{"formula": "extra Rh atom in H-free amorphous silicon oxycarbide with 9% C", "case": "charge state q = +3, electron chemical potential at midgap, average over the cells' most stable sites", "xc": "PBEsol on r2SCAN geometries", "remark": "not checked against measurements; the glass is a bond-switching model", "solution energy (against bulk Rh) [eV]": 8.64, "solution energy (against a free Rh atom) [eV]": 1.96}
{"formula": "ScAl", "sg": "Pm3̄m, No. 221", "case": "Pd diffusion via vacancies, substitutional on the Al site, paired with V_Al", "xc": "r2SCAN", "remark": "this method missed its lab check; the whole cell distorts, so it may depend on the cell's size; an upper bound", "activation energy of diffusion at a fixed vacancy concentration [eV]": 2.58}
{"formula": "TiSi₂(111) surface reaction Si₃H₈* → SiH₃SiHSiH₃* + H* (C54 structure, Si-terminated slab, 15.4 at./nm² of preadsorbed F)", "case": "1.36 nm² surface supercell", "xc": "RPBE//rev-vdW-DF2", "remark": "the layer has a lower arrangement that the search missed; the surface itself rearranges; counts from the reactant's rearranged layer; the top may be too high, as its layer is in a higher form than the reactant's; may include a further rebuilding of the surface; it binds differently on the clean surface; the clean surface's value is doubtful", "energy of the transition state less that on the clean surface, both relative to the gas [eV]": 2.80}
{"formula": "bare NiSi (010) substrate (Pnma axes, b < a, c)", "case": "F atom (bonded to Ta; F-Ta 1.86 Å; one of 2 alike) of intact adsorbed TaF5, coverage = 0.89/nm2", "xc": "r2SCAN ΔSCF on r2SCAN+rVV10 geometries", "remark": "its lab check passed, but had no case like this; the thin slab distorts; the surface is metastable, as it has a lower form; partly dissociated, with a bond stretched by over 18%; at best metastable, as a reacted form is lower", "core-level F 1s binding energy (from the Fermi level, calibrated to one measured line) [eV]": 684.90}
{"formula": "cubic Y₂O₃", "sg": "Ia3̄, No. 206", "case": "point defect Sc(Y), ground-state structure at each charge state q", "xc": "HSEsol", "remark": "the supercell may bias an open shell's anisotropy; not checked against measurements", "slope of the formation energy with tensile biaxial strain in the (001) plane (charge +1, Fermi level at the valence band top, minimum over orientations) [meV/%]": -14, "slope of the formation energy with tensile biaxial strain in the (001) plane (charge +1, Fermi level at the valence band top, maximum over orientations) [meV/%]": 110, "slope of the formation energy with tensile strain under uniaxial stress along [110] (charge +1, Fermi level at the valence band top, minimum over orientations) [meV/%]": -15, "slope of the formation energy with tensile strain under uniaxial stress along [110] (charge +1, Fermi level at the valence band top, maximum over orientations) [meV/%]": 48}
{"formula": "S-covered Ru(101̄0) at a coverage of 2.2 S atoms/nm², starting from the clean surface", "case": "surface unit cell of 0.92 nm²", "xc": "r2SCAN+rVV10", "remark": "r2SCAN+rVV10's magnetism here may be an artefact; this method missed its lab check on level shifts", "work function [eV]": 4.87, "change in work function from the unmodified surface [eV]": 0.01}
{"formula": "bare (0001)-oriented β-Si₃N₄ surface", "case": "Si atom (in C2H8NSi; bonded to 2 H and N, and to N of the surface) of reacted SiH3(NMe2) (split into C2H8NSi (on N and Si) and H (on Si)), coverage = 0.67/nm2", "xc": "r2SCAN+rVV10", "remark": "the surface is metastable, as it has a lower form; other products may be lower", "shortest bond length Si-H [Å]": 1.47, "longest bond length Si-H [Å]": 1.48, "bond length Si-N [Å]": 1.84, "bond length Si-N (to the surface) [Å]": 1.70, "height above the adsorbate-free surface's top heavy atom [Å]": 1.2}
{"formula": "rutile GeO₂", "case": "point defect Tiᵢ, Δμi = 0 for all elements, relative to the elemental phases", "xc": "rev-vdW-DF2 with HSE06 band edges", "remark": "a lower state may be missing; an unsure finite-size correction; not checked against measurements", "formation energy with Fermi level in mid gap [eV]": -1.52, "most stable charge with Fermi level in mid gap [e]": 4}
{"formula": "the aqueous half-reaction [TiOCl2(H2O)3] + H⁺ + e⁻ ⇌ [TiCl2(OH)(H2O)3]", "xc": "r2SCAN-D4/SMD//B3LYP-D4 with 12 explicit outer waters", "remark": "the method's mean absolute error on like measurements is 0.30 V", "standard reduction potential vs SHE [V]": -0.34}
{"formula": "a-InGaZnO (In:Ga:Zn = 4:1:1)", "case": "Zn atom (neighbours O at 1.94, 1.94, 2.00 and 2.11 Å; nearest metal In at 2.97 Å), quenched structure 6, no defects", "xc": "LAK ΔSCF on r2SCAN geometries", "remark": "not checked against measurements; a learned potential made the glass", "core-level Zn 2p binding-energy shift (relative to its element's mean in the defect-free film) [eV]": 0.13}
{"formula": "monoclinic ZrO₂(1̄11), bare", "case": "reaction Zr(NMe2)4 → Zr(NMe2)3* + NMe2* (dissociative adsorption), 1.33 nm² surface cell", "xc": "r2SCAN+rVV10", "remark": "other bonds change too; the saddle covers only a later part of the step; charges from the smooth valence density", "Bader charge of the reacting O atom at the transition state [e]": -1.35, "Bader charge of the reacting N atom at the transition state [e]": -1.26}
{"formula": "TS2 structure for aqueous-phase Hf–O scission of HfF₃-OHf(OH)₃ (a molecular model of HfO₂) by the HF₂⁻ anion", "case": "3 further explicit waters, etchant at 1 mol/L, a path on which the metal first binds the new group; at this point: Hf-F forms and H transfer", "xc": "B3LYP-D4/C-PCM", "Hf-O distance (bond to the leaving group) [Å]": 2.156, "magnitude of the imaginary frequency [cm-1]": 151, "Hf-F distance (forming bond) [Å]": 2.881, "angle between the forming bond and the bond to the leaving group [degrees]": 64}
{"formula": "pristine anatase TiO₂(101)", "case": "C atom (in CH3Al; bonded to 3 H and Al) of the adsorbed product of the step AlMe2* → AlMe* + Me* (earlier: AlMe3 monomer dissociates at its bond to Me), coverage = 0.86/nm2", "xc": "HSE06 ΔSCF on r2SCAN+rVV10 geometries", "remark": "its lab check passed, but had no case like this; the product may have lower forms", "core-level C 1s binding energy (from the vacuum level of the adsorbate-free surface, calibrated to one measured line) [eV]": 289.02}
{"formula": "reaction of H₂PO₄⁻(aq) with the low-k SiOCH model cluster Si(CH₃)₂(OH)-OSiH₃ that cleaves the Si–O bond", "case": "3 additional explicit water molecules, 1 M etchant, associative mechanism", "xc": "ωB97M-V/SMD//B3LYP-D4", "remark": "this method missed its lab check; in ωB97M-V/SMD it lies below a neighboring minimum, so is no barrier from that side", "Gibbs energy of the first transition state relative to the separated reactants (Si-O forms and H transfer, 25 °C) [kJ/mol]": 88.2}
{"formula": "4H-SiC", "sg": "P63mc", "case": "Mg on Si's site next to Si on C's site, on the quasi-cubic site of C and the quasi-cubic site of Si, net spin 0 μB at charge 0 and 1 μB at charge -1", "xc": "HISS", "remark": "such barriers missed their lab check, and real ones can be far lower", "classical capture barrier from the configuration-coordinate curves (electron capture at charge 0) [eV]": 1.66, "Marcus capture barrier (electron capture at charge 0) [eV]": 1.71, "classical capture barrier from the configuration-coordinate curves (hole capture at charge -1) [eV]": 1.49, "Marcus capture barrier (hole capture at charge -1) [eV]": 0.94}
{"formula": "Al(dmap)Cl adsorbed on Al-terminated NiAl(100)", "case": "dmap: 1-dimethylamino-2-propoxide", "xc": "rev-vdW-DF2", "net Bader charge on the adsorbate [e]": -0.87, "work function change on adsorption (one adsorbate per 1.0 nm²) [eV]": -1.67, "highest harmonic wavenumber of the adsorbate [cm-1]": 3049}
{"formula": "bare Si0.5Ge0.5(100), with buckled dimers (p(2×2))", "case": "one impact of a neutral 15 eV Ar atom, incident along the normal, aimed at a point 0.1 Å from the highest atom, which is Ge, on a line that passes 0.09 Å from Ge at the top and 1.84 Å from Ge 1.7 Å below the top, slab at 0 K, depths below the host's highest atom, negative above it", "xc": "r2SCAN molecular dynamics", "remark": "one trajectory, not a mean", "kinetic energy of the slab (at 78.2 fs) [eV]": 10.47, "kinetic energy of the slab (at 119.7 fs) [eV]": 6.07, "kinetic energy of the slab (at 539.7 fs) [eV]": 2.77}
{"formula": "o-HfO₂", "sg": "Pca2₁, No. 29", "case": "Si(Hf)-Si(Hf) pair, charge -1, spin 1/2, about C1 symmetry, nucleus: Si with 6 O at 1.79 to 1.87 Å, part of the defect, 3.12 Å from the atom with the most spin", "xc": "r2SCAN on HSE06 geometries", "remark": "this charge is never the stable one; the electron may be partly the host's own", "net spin on the atom (in its Voronoi cell) [electrons]": 0.011}
{"formula": "InP", "sg": "F4̄3m, No. 216", "case": "Ge on In's site at the In core of the 30° Shockley partial, Burgers vector 1/6⟨112⟩, line along ⟨110⟩, glide plane (111), core structure: glide set, with its core atoms paired along the line, one defect per 16.7 Å of line", "xc": "r2SCAN", "remark": "this method missed its lab check in Si; includes the potential of a charged line, which depends on the cell", "binding energy to the dislocation (positive if they attract, charge +1) [eV]": 0.93}
{"formula": "gaseous ZrCl3(NCO)", "case": "name: trichloro(isocyanato)zirconium", "xc": "G0W0@ωB97X-D3(BJ)//ωB97X-D3(BJ)", "remark": "not checked against measurements", "binding energy of occupied level 7 (counted from the highest, with levels of like energy grouped) [eV]": 16.4, "binding energy of occupied level 8 (counted from the highest, with levels of like energy grouped) [eV]": 16.8, "binding energy of occupied level 9 (counted from the highest, with levels of like energy grouped) [eV]": 18.2, "binding energy of occupied level 10 (counted from the highest, with levels of like energy grouped) [eV]": 24.8, "binding energy of occupied level 11 (counted from the highest, with levels of like energy grouped) [eV]": 29.0, "binding energy of occupied level 12 (counted from the highest, with levels of like energy grouped) [eV]": 34.6}
{"formula": "reactant complex of the gas-phase abstraction Al(CH3CH(CH3)O)(CH3)2 + CF3 → Al(CH3CH(CH2)O)(CH3)2 + CHF3", "case": "spin-1/2 state", "xc": "ωB97M-V//ωB97X-D3(BJ)", "remark": "not checked against measurements", "enthalpy at 298 K relative to the separated reactants [kJ/mol]": -13.1}
{"formula": "α-Al₂O₃", "sg": "R3̄c, No. 167", "case": "point defect Ca(Al), charge +2, spin 3/2, about C3 symmetry, nucleus: Ca with 6 O at 2.16 to 2.27 Å, part of the defect, 4.12 Å from the atom with the most spin", "xc": "HSE06", "remark": "the ground state is unsure; the isotropic part lacks core polarization", "principal ⁴³Ca hyperfine value (smallest in size) [MHz]": -9.83, "principal ⁴³Ca hyperfine value (middle in size) [MHz]": -12.5, "principal ⁴³Ca hyperfine value (largest in size) [MHz]": -12.5}
{"formula": "α-Ga₂O₃ (R-3c) doped with Nb on 3.12% of the Ga sites (1.3×10²¹ cm⁻³)", "case": "without spin-orbit coupling, periodic arrangement of neutral dopant atoms, undoped bulk r2SCAN cell dimensions", "xc": "HSE06 on r2SCAN geometries", "remark": "not checked against measurements", "dopant scattering potential for electrons (rms matrix element times cell volume, between states 0.70 Å⁻¹ apart and 1.31 eV from the band edge) [eV Å³]": 52}
{"formula": "Mo₃Si", "sg": "Pm3̄n, No. 223", "case": "Cr hopping between interstitial positions", "xc": "RPBE on r2SCAN geometries", "remark": "not checked against measurements", "migration barrier (in all three dimensions) [eV]": 0.82, "solution energy at the highest saddle (against bulk Cr) [eV]": 6.37}